{"compound": "boundary diffusion of O in fcc Au along the Σ11 (113)[1-10] symmetric tilt boundary", "method": "RPBE", "remark": "the same calculation in r2SCAN missed its lab check", "energy difference between substitutional O and the most stable state of O there [eV]": 0.17, "energy of O in the interstitial position above its ground-state configuration there [eV]": 0.00}
{"compound": "O diffusion along the coincidence interface of Cu(111) with two sheets of graphene", "system": "matched at 12:13 surface cells, rotated by 16.1°, graphene strained by -1.5% and -1.5%", "method": "RPBE+D4", "remark": "the same calculation in r2SCAN missed its lab check; an idealized interface", "energy difference between substitutional O and the most stable state of O there [eV]": 0.83, "energy of O in the interstitial position above its ground-state configuration there [eV]": 0.00}